When InCoZr (P-62m, hexagonal) is calculated with r2SCAN (remark: the magnetic order is undecided), the largest site-resolved magnetic moment is 1.36 μB, the magnetic polarization J is 0.08 T, the Fermi-level spin polarization magnitude is 11 % and the ferromagnetic stabilization energy relative to the lowest competing magnetic order is -61 meV per magnetic atom.
When WLiOF4 (P4/n, tetragonal) is calculated with r2SCAN+U (remark: the magnetic order is undecided), the largest site-resolved magnetic moment is 0.37 μB, the magnetic polarization J is 0.00 T and the ferromagnetic stabilization energy relative to the lowest competing magnetic order is 0.0 meV per magnetic atom.
When Mn2HgS3 (P3m1, trigonal) is calculated with r2SCAN, the largest site-resolved magnetic moment is 4.18 μB, the magnetic polarization J is 0.00 T and the ferromagnetic stabilization energy relative to the lowest competing magnetic order is -133 meV per magnetic atom.
We ran r2SCAN+U on beta-MnTe2O5 and found that its largest site-resolved magnetic moment is 4.25 μB, its magnetic polarization J is 0.00 T and its ferromagnetic stabilization energy relative to the lowest competing magnetic order is -2 meV per magnetic atom.
We ran r2SCAN+U on V2Ti5O13 (P-1, triclinic) and found that its largest site-resolved magnetic moment is 1.48 μB, its magnetic polarization J is 0.00 T and its ferromagnetic stabilization energy relative to the lowest competing magnetic order is -20 meV per magnetic atom.
When CuBa2TeO6 (I4/mmm, tetragonal) is calculated with r2SCAN+U, the largest site-resolved magnetic moment is 0.72 μB, the magnetic polarization J is 0.00 T and the ferromagnetic stabilization energy relative to the lowest competing magnetic order is -22 meV per magnetic atom.
We ran r2SCAN+U on Fe2TiO5 (C2/c) and found that its largest site-resolved magnetic moment is 3.84 μB, its magnetic polarization J is 0.00 T and its ferromagnetic stabilization energy relative to the lowest competing magnetic order is -151 meV per magnetic atom.
We ran r2SCAN+U on Cs6MnFeO6 (P21) (remark: the magnetic order is undecided) and found that its largest site-resolved magnetic moment is 3.68 μB, its magnetic polarization J is 0.04 T and its ferromagnetic stabilization energy relative to the lowest competing magnetic order is -50.4 meV per magnetic atom.